Within HSE06, an O vacancy near the amorphous Al₂O₃/β-Ga₂O₃(2̄01) interface (layer: amorphous Al₂O₃, distance from interface 1: 3.1 Å, bonded atoms: 3 Al) (remark: one site in one model; one charge is only metastable; a lower structure may be missing; this method missed its lab check; includes rebonding) is found to have a vertical level above valence band of β-Ga2O3 (charge +1 to +2) of 2.40 eV, a relaxation energy after the vertical transition (charge +1 to +2) of 2.77 eV and a mass-weighted displacement ΔQ between the charge states (+2/+1) of 6.1 amu^½ Å.

Within HSE06, H_i near a-SiO₂ on β-Ga₂O₃(2̄01) (1.6 Å deep in the amorphous SiO₂ measured from interface #2, number of bonds: 1 to O for charge +1 e, 1 to Ga for charge -1 e) (remark: one site in one model; one charge is only metastable; the H stays a proton, with its electrons on the stack's own atoms; its depth differs with its charge; this method missed its lab check; includes rebonding) is found to have a vertical level above valence band of β-Ga2O3 (charge 0 to +1) of 1.64 eV, a relaxation energy after the vertical transition (charge 0 to +1) of 4.65 eV and a mass-weighted displacement ΔQ between the charge states (+1/0) of 9.0 amu^½ Å.